First-principles data

Q: What does DFT-LDA give for tetragonal TiRuO₄ in P-42₁m, tetragonal (biaxially strained by +0.5% in the (100) plane)?
A: The average volume per atom is 10.1 Å^3/atom.